Calculated properties

ordered In₀.₂₅Al₀.₇₅N (P3m1) (-2% biaxial strain in the (0001) plane) was studied in PBEsol, where its electron effective mass m* equals 0.31 m_e.

ScTaO₄ (Cmc2₁) was studied in r2SCAN, where its electron effective mass m* equals 1.97 m_e.